Computed values

With PBE, we obtain for zinc-blende GaAs (F-43m) (at 4 GPa) a computed smallest direct gap of 0.552 eV. Experiment gives GaAs (F-43m) at ambient pressure a band gap of 1.42 eV (300 K, bulk).